Calculated properties

[scalar-relativistic r2SCAN] H–B pair (neutral atoms, isolated), μ < 0 if B is δ−, lowest-energy electronic solution found: dipole moment (0.6 Å apart) = -2.57 D, dipole moment (0.7 Å apart) = -2.60 D, dipole moment (0.8 Å apart) = -2.54 D, dipole moment (0.9 Å apart) = -2.41 D, dipole moment (1 Å apart) = -2.23 D
[PBE0-D3(BJ)] gaseous [InMe2(SMe)]2: dipole moment = 0.42 D, HOMO energy = -6.83 eV, calculated HOMO-LUMO gap = 6.30 eV, zero-point energy = 581.6 kJ/mol, standard entropy at 298 K = 639 J/(mol K), harmonic wavenumber of the strongest infrared band = 726 cm-1
[rev-vdW-DF2] gaseous Ru(GeCl3)2(CO)4, from the crystal with space group P21, 4 formula units per primitive cell: dipole moment = 5.28 D, mean Ru-C bond length = 1.958 Å, mean Ru-Ge bond length = 2.548 Å
[scalar-relativistic r2SCAN] Sr–Ba pair (neutral atoms, isolated), μ < 0 if Ba is δ−, lowest-energy electronic solution found: dipole moment (0.35 Å apart) = -2.70 D, dipole moment (0.4 Å apart) = -1.14 D, dipole moment (0.45 Å apart) = -1.93 D, dipole moment (0.5 Å apart) = -1.86 D, dipole moment (0.6 Å apart) = -1.68 D, dipole moment (0.7 Å apart) = 0.07 D
[ωB97M-V without VV10//ωB97X-D3(BJ)] gaseous SnCl(NMe2), name: chloro(dimethylamido)tin: dipole moment = 3.12 D
[PBE0-D3(BJ)] gaseous Al(dmp)3, dmp: 3-dimethylaminopropyl: dipole moment = 0.51 D, HOMO energy = -5.89 eV, calculated HOMO-LUMO gap = 5.67 eV, zero-point energy = 1326.1 kJ/mol, standard entropy at 298 K = 666 J/(mol K), harmonic wavenumber of the strongest infrared band = 2934 cm-1
[scalar-relativistic r2SCAN] P–W pair (neutral atoms, isolated), μ < 0 if W is δ−, lowest-energy electronic solution found: dipole moment (0.25 Å apart) = 1.47 D, dipole moment (0.3 Å apart) = -0.07 D, dipole moment (0.35 Å apart) = -1.33 D, dipole moment (0.4 Å apart) = -2.15 D, dipole moment (0.45 Å apart) = 0.47 D, dipole moment (0.5 Å apart) = 0.83 D
[ωB97M-V without VV10//ωB97X-D3(BJ)] gaseous GeMe3(O2CH), name: (formato)trimethylgermane: dipole moment = 2.43 D